Simulation summary

Formula; Case; Functional; Remark; ΔE_seg, most stable site, referenced to the like site in bulk Al3Sc (negative for binding) [eV]
L1₂ Al3Sc Σ3 (112)[1-10] symmetric tilt grain boundary with Mo replacing Al; 0.61 solute atoms per nm²; RPBE; not checked against measurements; -0.57